Calculated properties

At the r2SCAN level, an As_Si center (site 7 of 7) in tin silicide (Sn3Si7) (R3m) (doped with 4.76% arsenic) shows a density of states within about 0.4 eV of the Fermi energy of 0.108 states/eV per atom.
At the r2SCAN level, an Ag_Cd center (site 2 of 3) in intermetallic BaCd11 (I4_1/amd) (1/22 substitution) (remark: doubtful: the average over energy may be far from the value at the Fermi level itself, and can even change the other way) shows a density of states within about 0.4 eV of the Fermi energy of 0.242 states/eV per atom.
According to PBEsol, a neutral Li interstitial in α-Sn (Fd-3m) (32-atom cell) has a density of states within about 0.4 eV of the Fermi energy of 0.140 states/eV per atom.
According to r2SCAN, a V_Ag^0 center in strontium silver germanide (SrAg2Ge2) (I4/mmm) (calculated in a cell of 25 atoms) has a density of states within about 0.4 eV of the Fermi energy of 0.345 states/eV per atom.
At the r2SCAN level, tungsten molybdenum silicide (WMoSi4) (Cmme) shows a density of states within about 0.4 eV of the Fermi energy of 0.092 states/eV per atom.
According to LAK, Nb2Cd3Sb4 (P-43m) has a density of states within about 0.4 eV of the Fermi energy of 0.660 states/eV per atom.
At the PBE level, lanthanum telluride (LaTe) (I4/mmm) shows a density of states within about 0.4 eV of the Fermi energy of 0.722 states/eV per atom.
At the PBEsol level, a V_Co^0 center (site 1 of 2) in ruthenium cobalt nickel germanide (RuCoNi2Ge4) (Pm) (calculated in a cell of 32 atoms) shows a density of states within about 0.4 eV of the Fermi energy of 0.377 states/eV per atom.
At the PBEsol level, a V_Ge^0 center (site 2 of 2) in Si2CGe (P3m1) (calculated in a cell of 32 atoms) shows a density of states within about 0.4 eV of the Fermi energy of 0.163 states/eV per atom.
At the r2SCAN level, a La_Th center in intermetallic ThAu2Al2 (P4/nmm) (doped with 10% lanthanum) shows a density of states within about 0.4 eV of the Fermi energy of 0.416 states/eV per atom.
At the PBE level, cobalt vanadium silicide (Co3V2Si4) (P-3m1) shows a density of states within about 0.4 eV of the Fermi energy of 0.485 states/eV per atom.
According to r2SCAN, Pd2Pt2Al3Ge (P1) has a density of states within about 0.4 eV of the Fermi energy of 0.217 states/eV per atom.
At the optB88-vdW level, tungsten molybdenum rhenium sulfide (WMo2ReS8) (Pmm2) shows a density of states within about 0.4 eV of the Fermi energy of 0.247 states/eV per atom.
At the PBE level, gallium bismuth antimonide (Ga4Bi3Sb) (I4mm) shows a density of states within about 0.4 eV of the Fermi energy of 0.341 states/eV per atom.
According to PBEsol, a S_C center (site 3 of 3) in hafnium niobium carbide (Hf3Nb2C5) (C2/m) (1/15 substitution) (remark: doubtful: it relaxed to a cell whose proportions differ from the given one's by over 8%) has a density of states within about 0.4 eV of the Fermi energy of 0.271 states/eV per atom.
According to PBE+D3(BJ), P substituting for Te (next to 3 Pd) in PdPtTe2 (R3m) (1 in 14) has a density of states within about 0.4 eV of the Fermi energy of 0.480 states/eV per atom.